Calculated properties

Crystal; Symmetry; Case; Method; Remark; Electron affinity [eV]; experimental value
YFBr2; -; Te incorporated on the Br sublattice in a sheet, on 1 of 18 sublattice sites; GAM; -; 5.41; -
KAgSe; P4/nmm; (100) surface, 13.3 Å film; HSEsol; -; 2.78; -
IrLaSbO6; P312; (11-20) slab, 5.3-Å-thick slab; PBEsol; -; 5.34; -
gallium monophosphide; R-3m; (0001) slab, 6.4-Å-thick slab; PBEsol+D3; -; 3.04; GaP (cubic, F-43m): electron affinity = 3.8 eV
ordered Hg0.5Zn0.5S; -; (11-20)-oriented film, thickness t ≈ 8 Å (ordered-cell indices), Se substitution at the outermost S sites; MS-B86bl; -; 4.00; -
CdTlRbSe2; C2/m; (010) slab, 4.4-Å-thick slab; PBEsol+D3(BJ); -; 1.67; -
Pb2Sn2SSe3; P4mm; (110) surface, 9.0 Å film; PBEsol; -; 3.75; -
ordered GeSe0.5Te0.5; Cm; (010) slab, 6.1-Å-thick slab; LAK; -; 4.14; -
MgCaSb2; -; (100)-oriented film, film thickness ca. 9 Å, Miller indices {100} in the underlying tetragonal lattice, Zn substitution at the outermost Mg positions; LDA; -; 4.19; -
AlZnPS; R3m; (11-20) slab, 13.4-Å-thick slab; LDA; -; 4.23; -
VCsCl6; F-43m; (110) slab, 14.2-Å-thick slab; HSE06; -; 5.93; -
potassium bisulfide; R3m; (11-20) slab, 9.8-Å-thick slab; PBEsol; doubtful: this method may have relaxed the cell to another structure than the given one; 1.61; -
LiNbO3-type magnesium titanium trioxide; R3c; (11-20) slab, 7.6-Å-thick slab; LDA+U; -; 3.79; -
Ba3ZnN2O; P4/mmm; (110) surface, 5.7 Å film; HSE06; -; 1.23; -
Ca2V2O7; C2/m; (110) surface, 5.6 Å film; HSE06; -; 2.89; -
ordered Hf0.5Ti0.5S2; P21; (100) slab, 17.4-Å-thick slab; PBEsol; -; 5.64; -
ordered K0.2Na0.8I; Immm; (100) slab, 6.9-Å-thick slab; HSE06; -; 2.14; -
barium tellurate; P21/c; (001) slab, 6.8-Å-thick slab; PBEsol; -; 2.95; -
Al2SbBi; I-42d; (110) surface, 17.7 Å film; r2SCAN+rVV10; -; 4.02; -
ordered Hg0.2Zn0.8Te; Imm2; (100) slab, 8.7-Å-thick slab; LDA; -; 3.79; -
Zn2BeS3; Imm2; (010) slab, 11.0-Å-thick slab; HSE06; -; 2.60; -
BiZnSrH; P3m1; (11-20) slab, 13.5-Å-thick slab; r2SCAN+D4; -; 2.85; -
CuCsS; Cmcm; (100) slab, 7.9-Å-thick slab; r2SCAN+SOC; -; 1.98; -
PtSSe; P-3m1; nanosheet, 4 layers thick; LDA; -; 4.60; -
GaZnNO; Pmc21; (010) slab, 16.7-Å-thick slab; PBEsol; -; 4.81; -
ordered Cd0.75Zn0.25S0.25Te0.75; R3m; (11-20) slab, 6.6-Å-thick slab; r2SCAN; -; 3.68; -
NaO2Br; P21/c; (010) slab, 17.0-Å-thick slab; MS-PBEl; -; 1.91; -
tristrontium aluminate; I4/mmm; (101) slab, 3.7-Å-thick slab; TASK; -; 0.33; -
MnScCsBr6; P312; (11-20) slab, 13.6-Å-thick slab; HISS; -; 3.12; -
InBi2S4Cl; C2/m; (010) slab, 7.8-Å-thick slab; HSE06; -; 3.58; -
KHBr2; P63/mmc; (11-20) slab, 7.7-Å-thick slab; PBEsol; -; 1.75; -
PbCa2I6; P-31m; nanosheet, 3 layers thick; r2SCAN; -; 2.89; -